(101) surface of α-cristobalite SiO$_2$ with 4.9 Q³ silanols/nm², band of the Hf-O stretch of O bonded to C and Hf (mixed with the rock of CH3 bonded to C; skeletal bend at CH bonded to two C and O; 2 modes per cell) at the reacting site after the step O-H* + Hf(OiPr)4 → O-Hf(OiPr)3* + iPrOH, A$_{cell}$ = 1.6 nm²; r2SCAN+rVV10 (remark: such values missed their lab check in r2SCAN+rVV10; the product may have lower forms); ω$_{harm}$ (intensity-weighted mean) 574 cm⁻¹; harmonic frequency ω of the deuterated analog (D for H) 516 cm⁻¹